SnMgTl2Te4 (I-42m, No. 121) was studied in r²SCAN+rVV10 with independent particles and HSE06's gap, where absorption reaches 1 per μm (remark: 0.70 eV above the gap), where its absorption onset (α = 1 μm⁻¹) equals 1.65 eV.

Within r²SCAN+rVV10 with independent particles and HSE06's gap, where absorption reaches 1 per μm, C3A (R-3, No. 148) (remark: by direct transitions alone, 0.41 eV above the indirect gap) is found to have an absorption onset (α = 1 μm⁻¹) of 5.33 eV.

Within r²SCAN with independent particles and HSE06's gap, where absorption reaches 1 per μm, ZrHf2N4 (Cmcm, No. 63) (remark: by direct transitions alone, 0.82 eV above the indirect gap) is found to have an absorption onset (α = 1 μm⁻¹) of 1.58 eV.

GaScO3 (C2/m, No. 12) (gap: HSE06, wavelength: 589, thickness: 500) was studied in r²SCAN with independent particles and HSE06's gap, where absorption reaches 1 per μm, where its absorption onset (α = 1 μm⁻¹) equals 5.40 eV.

Bi3SbTe6 (R3m, No. 160) was studied in r²SCAN with independent particles and HSE06's gap, where absorption reaches 1 per μm (remark: by direct transitions alone, 0.16 eV above the indirect gap), where its absorption onset (α = 1 μm⁻¹) equals 1.15 eV.

AlGaCu2Se4 (I-4, No. 82) was studied in r²SCAN with independent particles and HSE06's gap, where absorption reaches 1 per μm, where its absorption onset (α = 1 μm⁻¹) equals 1.89 eV.

Within r²SCAN with independent particles and HSE06's gap, where absorption reaches 1 per μm, Ba2Sn3O8 (P21/m) (gap: HSE06, wavelength: 589, thickness: 500) (remark: by direct transitions alone, 0.25 eV above the indirect gap) is found to have an absorption onset (α = 1 μm⁻¹) of 3.91 eV.

Within r²SCAN with independent particles and HSE06's gap, where absorption reaches 1 per μm, AgIn2AsTe2 (Cc) is found to have an absorption onset (α = 1 μm⁻¹) of 0.87 eV.

In2BaSb4 (Pnma, No. 62) was studied in r²SCAN+rVV10 with independent particles and HSE06's gap, where absorption reaches 1 per μm (remark: by direct transitions alone, 0.32 eV above the indirect gap), where its absorption onset (α = 1 μm⁻¹) equals 0.88 eV.

Within r²SCAN with independent particles and HSE06's gap, where absorption reaches 1 per μm, Sb4Te3Se3 (Pmc2_1, No. 26) (remark: by direct transitions alone, 0.32 eV above the indirect gap) is found to have an absorption onset (α = 1 μm⁻¹) of 1.25 eV.

Al4Ga2O9 (P-3c1, No. 165) was studied in r²SCAN with independent particles and HSE06's gap, where absorption reaches 1 per μm (remark: by direct transitions alone, 0.09 eV above the indirect gap), where its absorption onset (α = 1 μm⁻¹) equals 6.76 eV.

ZnCu2GeTe2S2 (P2_12_12, No. 18) was studied in r²SCAN+rVV10 with independent particles and HSE06's gap, where absorption reaches 1 per μm, where its absorption onset (α = 1 μm⁻¹) equals 1.02 eV.

Within r²SCAN with independent particles and HSE06's gap, where absorption reaches 1 per μm, YNaGeO4 (Pnma, No. 62) (remark: by direct transitions alone, 0.25 eV above the indirect gap) is found to have an absorption onset (α = 1 μm⁻¹) of 5.79 eV.

Within r²SCAN with independent particles and HSE06's gap, where absorption reaches 1 per μm, AgPS (Pnma) (gap: HSE06, wavelength: 589, thickness: 500) (remark: by direct transitions alone, 0.26 eV above the indirect gap) is found to have an absorption onset (α = 1 μm⁻¹) of 1.14 eV.

Within r²SCAN with independent particles and HSE06's gap, where absorption reaches 1 per μm, lanthanum magnesium titanate (P2_1/c, No. 14) is found to have an absorption onset (α = 1 μm⁻¹) of 5.15 eV.

ZnCd3Se4 (P-43m, No. 215) (gap: HSE06, wavelength: 193, thickness: 500) was studied in r²SCAN+rVV10 with independent particles and HSE06's gap, where absorption reaches 1 per μm, where its absorption onset (α = 1 μm⁻¹) equals 1.72 eV.

Within an independent-particle absorption spectrum (r²SCAN+rVV10, shifted to HSE06's gap), indium(III) phosphide is found to have an absorption onset (α = 1 μm⁻¹) of 1.46 eV, a zero-frequency birefringence at the independent-particle level of 0.000, a polarization-dependent absorption edge shift of 0.00 eV, a static refractive index in the independent-particle approximation of 3.02, an electronic contribution to the relative permittivity at the independent-particle level of 9.13 and a photovoltaic efficiency limit for an absorber thickness of 50 nm of 12.2 %. Experiment gives it a refractive index of 3.5 (bulk) and an electronic permittivity of 9.52 (cubic).

Within r²SCAN+U with independent particles and r²SCAN+U's gap, where absorption reaches 1 per μm, rhombohedral BFO (gap: own, wavelength: 193, thickness: 500) (remark: by direct transitions alone, 0.13 eV above the indirect gap) is found to have an absorption onset (α = 1 μm⁻¹) of 2.71 eV.

Within r²SCAN with independent particles and HSE06's gap, where absorption reaches 1 per μm, cubic spinel zinc indate (gap: HSE06, wavelength: 589, thickness: 500) (remark: 0.50 eV above the gap) is found to have an absorption onset (α = 1 μm⁻¹) of 3.59 eV.

Ba3Ge6O9N4 (P3, No. 143) (gap: HSE06, wavelength: 589, thickness: 500) was studied in r²SCAN with independent particles and HSE06's gap, where absorption reaches 1 per μm (remark: by direct transitions alone, 0.53 eV above the indirect gap), where its absorption onset (α = 1 μm⁻¹) equals 5.29 eV.

NdCu3Fe4O12 (Im-3) was studied in r²SCAN+U with independent particles and r²SCAN+U's gap, where absorption reaches 1 per μm, where its absorption onset (α = 1 μm⁻¹) equals 1.04 eV.

MoCa3O6 (R-3, No. 148) was studied in an independent-particle absorption spectrum (r²SCAN, shifted to G0W0's gap), where its absorption onset (α = 1 μm⁻¹) equals 4.67 eV, its computed absorption onset relative to the band gap equals 0.10 eV, its birefringence at a wavelength of 589 nm equals 0.028 and its refractive index at 589 nm equals 2.05.

Within r²SCAN with independent particles and HSE06's gap, where absorption reaches 1 per μm, alpha-bismuth trioxide (P2_1/c, No. 14) (remark: by direct transitions alone, 0.15 eV above the indirect gap) is found to have an absorption onset (α = 1 μm⁻¹) of 3.72 eV.

Within r²SCAN with independent particles and HSE06's gap, where absorption reaches 1 per μm, Ru2Ca3O9 (P-1, No. 2) (remark: by direct transitions alone, 0.11 eV above the indirect gap) is found to have an absorption onset (α = 1 μm⁻¹) of 1.83 eV.